DFT results

rVV10 run on YGaI2Cl2 [P-1, triclinic] finished: V/N = 35.2 A^3/atom
BEEF-vdW run on Mg2HfPd9 [P4/mmm, tetragonal], In incorporated on the Mg sublattice, 1 out of 4 finished: energy of substitution = 0.09 eV
PBEsol run on CuIn2AsTe2 [I-4m2, tetragonal] finished: bulk modulus K = 52 GPa
PBEsol+SOC run on MoSi2, (101) thin film, thickness of about 12 Å, with substitution of the outermost Si by Ge finished: work function Φ = 4.90 eV
HSE06 run on Cu21Si2Ge [Immm, orthorhombic] finished: V/N = 12.1 A^3/atom
r2SCAN run on ordered Si0.5Ge0.25Sn0.25 [Imm2, orthorhombic] finished: density of states within about 0.4 eV of the Fermi energy = 0.047 states/eV per atom
r2SCAN run on Zr4InN3 [P6_3/mmc, hexagonal], O incorporated on the N sublattice (site 2 of 2), 1 out of 18 finished: cell length a = 3.263 angstrom, unit-cell parameter c = 25.55 angstrom, mean dopant-site bond length (CN = 6) = 2.322 angstrom, ΔV_atom/V_atom = 0.015 %
rMS-RPBEl run on Ti3VC3 [Cmcm, orthorhombic], neutral Ti self-interstitial, supercell size: 28 atoms, reference: pure elements (remark: doubtful: it includes the strain energy of another functional's geometry) finished: formation energy = 2.76 eV